First-principles data

rev-vdW-DF2//r²SCAN+rVV10 run on ZnEt2 adsorbed on a free monolayer of MoSe2, coverage 0.66 per nm², intact (remark: not checked against measurements) finished: adsorption energy E_ads (negative = exothermic) = -0.45 eV
r2SCAN run on ZnO (space group P63mc), interstitial Na at the perfect basal screw dislocation, Burgers vector 1/3⟨11-20⟩, line along ⟨11-20⟩, core structure: shuffle set, in the middle of a six-membered ring, one defect per 12.9 Å of line (remark: this method missed its lab check in Si) finished: defect–dislocation interaction energy at defect charge q = +1, with attraction counted as positive = 0.31 eV
HSE06 on r²SCAN geometries run on amorphous indium gallium zinc oxide with an atomic ratio of In:Ga:Zn = 2:1:1, O atom (bonded to 1 In, 2 Ga and 1 Zn; 3.50 Å from the defect) at interstitial H (charge -1; as a hydroxyl; nearest metals In at 2.4 Å, Ga at 2.5 Å, In at 2.8 Å, In at 2.8 Å and In at 3.2 Å) (remark: such values missed their lab check; a learned potential made the glass; it may ionize in a larger cell; metals trap two of the electrons, and in HSE06 such forms are almost never as stable as charge +1; includes a lasting rearrangement of the glass) finished: ¹⁷O QCC (C_Q) = 2.48 MHz
optB86b-vdW on r²SCAN geometries run on Nb4N3 (space group I4/mmm), migration of the Ni interstitial (remark: not checked against measurements; a lower path may be missing) finished: activation energy for migration within the (001) plane = 3.63 eV, upper bound on the 3D migration barrier = 4.54 eV, highest saddle-point energy along the Ni diffusion path relative to bulk Ni = 5.48 eV
r²SCAN+rVV10 run on zinc blende AlN with B on 12.5% of the cation sites and Gd on 12.5% of the cation sites, stress-free, one quasi-random Al36B6Gd6N48 cell (remark: not checked against measurements) finished: energy relative to the wurtzite phase = 42.7 meV per formula unit
r2SCAN run on Be substituting for Ta in amorphous Ta40W35Si25, mean over sites (remark: not checked against measurements; a learned potential made the glass; only 2 sites gave a value) finished: E_sub (vs. bulk Be and bulk Ta) = 1.09 eV
harmonic transition-state theory on RPBE//rev-vdW-DF2 run on SiClF2(a) → SiClF(a) + F(a) on Ti5Si3(0001)-Si/Ti (remark: the program warned about an electronic state; no saddle was found on the path) finished: log10(k1/s⁻¹), forward step, T = 200 °C = 8.5, log10(k1/s⁻¹), forward step, T = 300 °C = 9.5, log10(k1/s⁻¹), forward step, T = 400 °C = 10.2, log10 kb (s⁻¹ per site, unit coverages) at 300 °C = 3.6
r²SCAN+rVV10 run on isolated slab with 6 metal-atom layers built from bulk P21/c ZrO2 in the (111) orientation, bare, doped with 2 Al for Zr and 1 O vacancy per 49 Å² cell, dopants in the second cation layer (remark: this method missed its lab check) finished: Al segregation energy with respect to the middle of the slab (negative values favor segregation) = -0.468 eV per Al
r²SCAN+rVV10 run on isolated Cu adatom on Al(111) whose top layer contains Ta at a fraction of 1/4 (remark: this method missed its lab check on metal adatoms; the added element's arrangement is assumed; one such structure, met by chance) finished: ΔE_ads relative to the free atom, after incorporation into or rearrangement of the surface = -3.273 eV
r²SCAN-D4/SMD//B3LYP-D4 run on wet-etch step in which aqueous NH2O⁻ breaks the SiH(OH)-Si bond on a Si(100)-like edge of the H-capped Si10 cage, 3 further explicit waters, etchant at 1 mol/L, associative path (remark: this method missed its lab check) finished: complexation free energy at 25 °C (reactant complex minus separated reactants) = -25.8 kJ mol⁻¹, Gibbs free energy of the first transition state (Si-O bond formation and H transfer) relative to the separated reactants at 25 °C = 14.8 kJ mol⁻¹, Gibbs free energy of the first intermediate (adduct) relative to the separated reactants at 25 °C = -13.6 kJ mol⁻¹, ΔG‡ of TS2 (Si–Si scission, 25 °C) measured from the separated reactants = 1.8 kJ mol⁻¹, G_rel of intermediate 2 after bond scission and attachment of a new group to the center (25 °C, reference: separated reactants) = -13.3 kJ mol⁻¹, Gibbs free energy of TS3 (H transfer) relative to the separated reactants at 25 °C = -11.5 kJ mol⁻¹
r²SCAN+rVV10 run on hydroxylated α-cristobalite SiO2(101) (single silanols, 4.9 OH/nm²), reaction O-Ti(OtBu)3* + H2O → O-Ti(OH)(OtBu)2* + tBuOH (co-reactant's ligand exchange; following O-H* + Ti(OtBu)4 → O-Ti(OtBu)3* + tBuOH; the grafted Ti is bonded to one O of the surface), 1.63 nm² cell (remark: not checked against measurements) finished: reactant adsorption energy (negative if bound) = -0.77 eV, energy of the separated products relative to the separated reactants = 0.25 eV, overall reaction energy at the most favourable site found (isolated reactants → isolated products) = 0.19 eV, ΔE (separated reactants → adsorbed products, before desorption) = -0.44 eV, volatile by-product desorption energy = 0.68 eV
r²SCAN with semicore states run on a-In-Zn-O (cation ratio In:Zn = 5:1), O atom (bonded to 2 In and 1 Zn at 1.93 to 2.10 Å), defect-free, quenched sample 7 (remark: such values missed their lab check; a learned potential made the glass) finished: ¹⁷O QCC (C_Q) = 4.55 MHz
r²SCAN+rVV10 run on a free-standing (201) film of 12 cation layers cut from antipolar orthorhombic (Pbca) Hf0.5Zr0.5O2, indexed on a 10.0 × 5.2 × 5.1 Å cell, Hf and Zr in alternate planes, bare (remark: not checked against measurements) finished: surface stress component parallel to the 5.24 Å lattice vector (positive = tensile) = -1.02 N/m, surface stress perpendicular to the 5.24 Å cell edge (tensile positive) = 7.30 N/m, magnitude of the surface stress fxy (x along the 5.24 Å cell edge) = 0.00 N/m
r2SCAN run on gallium(III) antimonide, Cu at the Ga position, charge -2, atom: Ga with 4 Sb at 2.63 to 2.67 Å, 4.3 Å from the defect finished: ground-state Bader charge of Ga = 0.30 e
PBEsol on r²SCAN geometries run on gold (space group Fm-3m), Mo diffusion by exchange with a vacancy, on Au's site, paired with a vacancy of Au finished: magnetic moment of the molybdenum atom in the minimum-energy configuration = 1.07 Bohr magnetons
r2SCAN run on O vacancy occupied by a single H atom in a-SnO2, mean over sites (remark: a learned potential made the glass; not checked against measurements; in r2SCAN it would probably ionise first at some sites) finished: Ea,min of the single hop from H on metal to hydroxyl, q = +1 = 0.86 eV, lowest Em for one H jump from metal to metal, charge +1 = 1.54 eV
optB88-vdW//rev-vdW-DF2 run on the reaction SiH3CH3* → CH3* + SiH3* on Si-terminated NbSi2(10-12) precovered with 16.9 Nb per nm², 1.53 nm² cell (remark: the same calculation in rev-vdW-DF2 missed its lab check on clean surfaces' barriers; the surface itself rearranges; the layer rearranges into a lower form than its reference; an adsorbed state may be short-lived; the layer is metastable; only an estimate, as no saddle converged) finished: reverse reaction barrier with respect to separately adsorbed products = 0.90 eV
CCSD(T)//ωB97X-D3(BJ) run on gas-phase ligand-exchange reaction Rh(CH2CHCH2)(CO)2 + Ga(CH3)3 → Rh(CH3)(CO)2 + Ga(CH2CHCH2)(CH3)2 (remark: not checked against measurements) finished: molar reaction enthalpy ΔrH at T = 298 K = 168.3 kJ mol⁻¹
PBEsol run on BaZrO3 perovskite containing 1 zirconium vacancy and 2 oxygen vacancies per 8 formula units, lowest arrangement found, stress-free, space group Pm, pseudocubic axes a ≤ b ≤ c, single domain at 0 K and fixed strain (remark: not checked against measurements; the cell is polar, so this may be a frozen ferroelectric's response; its symmetry isn't settled) finished: large-signal εr (E ∥ a, ±1 MV/cm) = 64.5, field-induced polarization along a at 1 MV/cm (stiffer sense) = 5.54 μC/cm², energy stored per unit volume at 1 MV/cm along a, in the less easily polarised sense = 2.61 J/cm³, electric-field-induced polarisation at 1 MV/cm along the softer of the ±a directions = 5.71 μC/cm², energy-storage density W at E = 1 MV/cm (E ∥ a, softer sense) = 2.68 J/cm³
PBE0-D3(BJ)//ωB97X-D3(BJ) run on gas-phase protolysis NbH3Cp2 + CH3OH → NbH3(CH3O)Cp + CpH (remark: the same calculation in ωB97M-V missed its lab check on transition metals' reaction enthalpies) finished: molar reaction enthalpy ΔrH at T = 298 K = 103.3 kJ mol⁻¹
ωB97X-D3(BJ) run on gas-phase reaction WOClI3 + HI → WOI4 + HCl finished: molar reaction entropy ΔrS at T = 298 K and p = 1 bar = -14.8 J/(mol K), ΔZPE_rxn = 1.7 kJ mol⁻¹
PBEsol on HSE06 geometries run on zircon (ZrSiO4), oxygen–silicon divacancy, charge -3, spin 1/2, about Cs symmetry, nucleus: Zr with 7 O at 2.00 to 2.36 Å, 3.71 Å from the atom with the most spin (remark: not checked against measurements; the sign means little, as η is near 1) finished: ⁹¹Zr quadrupole coupling constant CQ = -43.9 MHz
r²SCAN+rVV10 run on bilayer of GaSe-type Ga2SSe (Se-Ga-Ga-S from the bottom) on ZrS2 sliding from AbC AbbA to AbC BccB stacking, sites lettered from the bottom, anions in capitals, strained to a common lattice (remark: not checked against measurements) finished: unit cell length a = 3.670 Å, equibiaxial strain in the ZrS2 layer = -0.18 %, biaxial strain of the GaSe-type Ga2SSe (Se-Ga-Ga-S from the bottom) layer = 0.16 %, magnitude of the electrostatic potential step across a lone GaSe-type Ga2SSe layer on this lattice = 0.215 V, change in the potential step ΔV = V(vacuum above) − V(vacuum below) = -27.7 mV, switchable out-of-plane polarization P_2D (half the absolute change in dipole per area) = 0.123 pC/m
r2SCAN run on Ga2O3 with an amorphous structure, O atom (bonded to 3 Ga; 2.59 Å from the defect) (the lower in shift of 2 such) at an O vacancy holding one H (charge -1; as H on metal; the missing O was bonded to 3 Ga; nearest metals Ga at 1.9 Å, Ga at 2.0 Å, Ga at 2.2 Å, Ga at 3.0 Å and Ga at 3.2 Å) (remark: not checked against measurements; a learned potential made the glass; metals trap two of the electrons; without the cell's charged background, about 0.2 eV higher per unit of positive charge; with the core hole its sign may differ) finished: initial-state contribution to the O 1s binding energy shift from the average over O atoms in the defect-free film = -0.67 eV, initial-state contribution to the O 1s binding energy shift, referenced to the same atom with no defect present = -0.61 eV
r²SCAN with semicore states run on a-In-Ga-O (cation ratio In:Ga = 1:2), O atom (bonded to 2 In and 1 Ga at 1.85 to 2.35 Å), defect-free, quenched sample 8 (remark: such values missed their lab check; a learned potential made the glass) finished: ¹⁷O QCC (C_Q) = 5.52 MHz
ωB97M-V/C-PCM//B3LYP-D4 run on OH⁻-induced Si–Si cleavage of Si(SiH3)F2-SiH3 in water (cluster model for Si), no further explicit waters, etchant at 1 mol/L, associative path (remark: this method missed its lab check; with so few waters the separated reactants lie too high, so the etchant seems too reactive) finished: complexation free energy at 25 °C (reactant complex minus separated reactants) = 19.7 kJ mol⁻¹, Gibbs free energy of the first intermediate (adduct) relative to the separated reactants at 25 °C = -142.0 kJ mol⁻¹, ΔG‡ of TS2 (Si–Si scission, 25 °C) measured from the separated reactants = -110.8 kJ mol⁻¹, G_rel of intermediate 2 after bond scission and attachment of a new group to the center (25 °C, reference: separated reactants) = -122.9 kJ mol⁻¹, relative Gibbs energy of the post-reaction complex (25 °C, separated reactants as zero) = -208.6 kJ mol⁻¹
r²SCAN with semicore states run on a-In-Zn-O (cation ratio In:Zn = 1:2), 24 In atoms, defect-free, quenched sample 5 (remark: such values missed their lab check, which had only other elements; a learned potential made the glass) finished: ¹¹⁵In C_Q magnitude averaged over all sites = 204 MHz, site-averaged magnitude of the ¹¹⁵In NMR quadrupolar coupling C_Q (3 sites with 4 O in the first coordination shell) = 221 MHz, site-averaged magnitude of the ¹¹⁵In NMR quadrupolar coupling C_Q (7 sites with 5 O in the first coordination shell) = 252 MHz, site-averaged magnitude of the ¹¹⁵In NMR quadrupolar coupling C_Q (14 sites with 6 O in the first coordination shell) = 177 MHz
LAK on r²SCAN geometries run on amorphous Ga-Zn oxide (Ga:Zn = 2:1), O atom (bonded to 2 Ga; 1.65 Å from the defect) at interstitial H (charge +1; as a hydroxyl; nearest metals Zn at 2.3 Å, Ga at 2.4 Å, Zn at 2.5 Å, Ga at 2.7 Å and Ga at 3.2 Å) (remark: such values missed their lab check; a learned potential made the glass; includes a lasting rearrangement of the glass) finished: ¹⁷O QCC (C_Q) = -3.92 MHz
PBEsol run on clean Ge(001)-(2×1) surface, band of the symmetric Ge-H stretch of GeH3 bonded to Ge (one mode per cell) at the reacting site after the step GeH4(g) → GeH3* + H* (at the two atoms of one dimer (bare Ge and bare Ge)), 2.6 nm² cell (remark: the product may have lower forms) finished: ν̃_harm = 2057 cm-1
PW6B95-D3(BJ)//ωB97X-D3(BJ) run on pre-reactive complex of the abstraction GeH4 + O → GeH3 + OH in the gas phase, triplet (remark: not checked against measurements) finished: H(298 K) − ΣH(free reactants, 298 K) = -3.0 kJ mol⁻¹
harmonic transition-state theory on rev-vdW-DF2 run on the reaction Ru(acac)2* → Ru(CH3C(O)CHC(CH2)O)(acac)* + H* on Al/Ru-terminated RuAl(110), acac: acetylacetonate (remark: this method missed its lab check on barriers) finished: log10(k1/s⁻¹), forward step, T = 200 °C = 9.5, log10(k1/s⁻¹), forward step, T = 300 °C = 10.3, log10(k1/s⁻¹), forward step, T = 400 °C = 10.9, log10 kb (s⁻¹ per site, unit coverages) at 300 °C = 9.6
ωB97M-V//ωB97X-D3(BJ) run on protolysis reaction RhF6(g) + HN(CH3)2(g) → Rh(N(CH3)2)F5(g) + HF(g) (remark: this method missed its lab check on activation energies) finished: enthalpy of activation at 298 K relative to the separated reactants on the quartet path = -139.5 kJ mol⁻¹